Calculated properties

1. OsSn<sub>2</sub> (I4/mcm, No. 140), +3% uniaxial deformation along [100]: DFT-PBEsol (remark: doubtful: the cell's symmetry or starting geometry may have kept it from a lower structure) density of states within about 0.2 eV of the Fermi level 0.875 states/eV per atom, energy relative to the unstrained cell 9.814 meV/atom, uniaxial stress, positive in tension 5.113 GPa
2. Ru3Ga (Fm-3m): LAK density of states within about 0.2 eV of the Fermi level 0.722 states/eV per atom, mean Fermi velocity 2.963 10⁵ m/s, spin polarisation near the Fermi level 71.58 %, largest spin moment on one atom 1.902 μB
3. Ta<sub>2</sub>CuCS<sub>2</sub> (P3m1, No. 156): hybrid DFT (HSE06) density of states within about 0.2 eV of the Fermi level 0.164 states/eV per atom, shear modulus (Hill average) 80.09 GPa, Young's modulus (Hill average) 206.5 GPa, elastic constant C11 288.2 GPa, elastic constant C12 87.62 GPa, elastic constant C13 106.2 GPa
4. Hf4MoCN4 (I4mm): MS0 density of states within about 0.2 eV of the Fermi level 0.381 states/eV per atom
5. Na2TcFCl5 (I4mm): r²SCAN+SOC density of states within about 0.2 eV of the Fermi level 0.909 states/eV per atom
6. Zr3Nb3Ir2 (Pmm2), +3.38% shear strain between [100] and [001]: DFT (r2SCAN) density of states within about 0.2 eV of the Fermi level 0.806 states/eV per atom, energy relative to the unstrained cell 2.839 meV/atom, shear stress 1.495 GPa
7. Sr<sub>2</sub>FeTaO<sub>6</sub> (P4/mmm, No. 123): DFT (r2SCAN) density of states within about 0.2 eV of the Fermi level 0.144 states/eV per atom, spin polarisation near the Fermi level -67.53 %
8. Ti<sub>3</sub>MoN<sub>4</sub> (R-3m, No. 166): DFT (r2SCAN) density of states within about 0.2 eV of the Fermi level 0.465 states/eV per atom
9. LiZnIn<sub>2</sub> (R-3m, No. 166): DFT-PBEsol density of states within about 0.2 eV of the Fermi level 0.372 states/eV per atom, shear modulus (Hill average) 12.08 GPa, Young's modulus (Hill average) 33.06 GPa, elastic constant C11 56.36 GPa, elastic constant C12 45.72 GPa, elastic constant C13 19.92 GPa
10. Sn3Te4 (R-3m): TM density of states within about 0.2 eV of the Fermi level 0.540 states/eV per atom
11. Ga3Te2Se2 (C2/m): r²SCAN+rVV10 density of states within about 0.2 eV of the Fermi level 0.211 states/eV per atom
12. Fe<sub>2</sub>NiSi (P4/mmm, No. 123): DFT-PBEsol density of states within about 0.2 eV of the Fermi level 0.664 states/eV per atom, mean Fermi velocity 2.509 10⁵ m/s, spin polarisation near the Fermi level -53.21 %, shear modulus (Hill average) 61.02 GPa, Young's modulus (Hill average) 167.9 GPa, elastic constant C11 263.5 GPa